Li2NiZnGa2 (P-3m1) by DFT (r2SCAN) → atomic volume 13 Å³ per atom
Sr2Ge2Bi (Cmmm) by linear response in PBEsol → electron-phonon coupling constant 0.60